Computed values

HSE06 predicts that a neutral Se-on-Hg antisite in Cd2Hg2SeTe3 [Amm2] (32-atom cell) has a calculated widest gap near the Fermi level of 0.890 eV and a calculated gap between filled and empty levels of 0.890 eV.
r2SCAN+SOC gives V5RhPt4 [P4/mmm] (remark: doubtful: it includes the strain energy of another functional's geometry) an energy of formation of -0.6 eV per atom.
WC gives the (100) face of Tl2HgSnTe4 [I-42m] (8.4 Å thick) an electron affinity of 4.3 eV.
r²SCAN predicts that Ba2Pd6CuP [R-3m] has an energy of formation of -0.6 eV per atom.
HSE06 gives the (110) face of V3Mo2Rh [P4/mmm] (8.6 Å thick) a calculated band gap of 0.0 eV.
DD-RSH-CAM predicts that YAgSnPbS4 [P2/m] has a calculated band gap of 1.2 eV.
LDA predicts that a N dopant on an O site (N_{O}) (site 1 of 3) in C-type Yb2Si2O7 (doped with 14.3% nitrogen) has a density of states within about 0.4 eV of the Fermi level of 0.467 states/eV per atom.
rVV10 predicts that TiSe3 [P21/m] has a density of states within about 0.4 eV of the Fermi level of 0.227 states/eV per atom.
HISS predicts that the (010) face of NaO [Immm] (14.5 Å thick) has a calculated band gap of 3.9 eV.
r²SCAN predicts that a neutral Al antisite on the Ga site (Al_{Ga}) in ordered SrGa0.5Al3.5 [P-4m2] (40-site supercell) has a mean outward shift of the defect site's first shell of neighbours of 0.022 Å and a largest shift of a host atom of 0.037 Å.
rVV10 gives a sheet of Pt3NiO8 [R-3m] (1 layer) a calculated band gap of 0.8 eV.
HSE06 gives the (100) face of BaRuRhP2 [I-4m2] (4.0 Å thick) (remark: doubtful: it includes the strain energy of another functional's geometry) a surface energy of 1.4 J/m².